URu2Si2 [I4/mmm]
functional: HISS
remark: not the ground state
average DOS within approximately ±0.2 eV of the Fermi level: 0.304 states/eV per atom
degree of spin polarisation around EF: 3.02 %
largest on-site spin moment: 1.980 μ_B
experimental value: ordered moment 0.03 μB (CeCu2Si2 type, for U)